Computed values

BLYP gives a v<sub>Sn</sub> (q = 0) center in SnCu<sub>3</sub> (P6<sub>3</sub>/mmc) (periodic cell with 24 atoms) a mean density of states in a window of roughly ±0.4 eV centred on E<sub>F</sub> of 0.288 states/eV per atom.

r²SCAN gives the (100) surface of PtIrGe<sub>2</sub> (Pmn2<sub>1</sub>) (film thickness 5.5 Å) a mean density of states in a window of roughly ±0.4 eV centred on E<sub>F</sub> of 0.430 states/eV per atom.